DFT results

cesium rubidium technetium chloride (CsRb2TcCl8) [P2/m, #10] | r²SCAN+rVV10 | volume 29 Å³/atom